DFT results

PBEsol on r2SCAN geometries gives vacancy-mediated migration of Ge in molybdenum mononitride (MoN) (Pnma, orthorhombic) (on the Mo site, paired with a V_Mo, axes b < c < a) (remark: not checked against measurements; the perfect host can distort, which makes this less sure; a structure wasn't relaxed in its final electronic state; activation energies built on it missed their lab check) a migration barrier (along [010]) of 3.03 eV, a upper bound on the migration barrier (in all three dimensions) of 3.55 eV and a top of the highest hop in which the guest moves (above the lowest guest-vacancy pair) of 3.03 eV.

optB86b-vdW on r2SCAN geometries predicts that vacancy-mediated migration of Si in tantalum nitride (TaN) (P-62m, hexagonal) (occupying the Ta lattice site, associated with a missing Ta atom) (remark: not checked against measurements; activation energies built on it missed their lab check) has a migration barrier (along [001]) of 3.81 eV, a upper bound on the migration barrier (in all three dimensions) of 5.09 eV and a top of the highest hop in which the guest moves (above the lowest guest-vacancy pair) of 3.79 eV.

RPBE on r2SCAN geometries gives Nb hopping between interstitial positions in zirconium disilicide (ZrSi2) (Cmcm, orthorhombic) (unit cell chosen so that c < a < b) (remark: not checked against measurements) a migration barrier (along [100]) of 1.84 eV, a migration barrier (within the (010) plane) of 1.93 eV, a upper bound on the migration barrier (in all three dimensions) of 4.16 eV and a solution energy at the highest saddle (against bulk Nb) of 4.25 eV.

optB86b-vdW on r2SCAN geometries gives vacancy-mediated migration of Ge in zirconium carbide (ZrC) (Fm-3m, cubic) (occupying the Zr lattice site, associated with a missing Zr atom) (remark: not checked against measurements; a lower path may be missing; activation energies built on it missed their lab check) a migration barrier (in all three dimensions) of 4.82 eV and a top of the highest hop in which the guest moves (above the lowest guest-vacancy pair) of 1.59 eV.

RPBE on r2SCAN geometries gives vacancy-mediated migration of Au in dimolybdenum carbide (Mo2C) (Pbcn, orthorhombic) (on the Mo site, paired with a V_Mo, axes a < c < b) (remark: not checked against measurements; activation energies built on it missed their lab check) a migration barrier (along [001]) of 2.87 eV, a upper bound on the migration barrier (in all three dimensions) of 2.96 eV and a top of the highest hop in which the guest moves (above the lowest guest-vacancy pair) of 2.41 eV.

RPBE on r2SCAN geometries predicts that Re hopping between interstitial positions in vanadium nitride (VN) (P-6m2, hexagonal) (remark: not checked against measurements; a lower path may be missing) has a migration barrier (in all three dimensions) of 2.27 eV and a solution energy at the highest saddle (against bulk Re) of 13.30 eV.

RPBE on r2SCAN geometries predicts that Zn migration by the interstitial mechanism in MoP (P-6m2) (remark: not checked against measurements) has a migration barrier (in all three dimensions) of 1.46 eV and a solution energy at the highest saddle (against bulk Zn) of 6.05 eV.

r2SCAN predicts that Ge hopping between interstitial positions in dimolybdenum nitride (Mo2N) (I41/amd, tetragonal) (remark: not checked against measurements; the host's order may not be its lowest; the perfect host can distort, which makes this less sure; the ideal crystal is unstable in this method; a lower, disordered structure isn't counted) has a migration barrier (within the (001) plane) of 1.92 eV, a migration barrier (in all three dimensions) of 2.71 eV and a solution energy at the highest saddle (against bulk Ge) of 5.94 eV.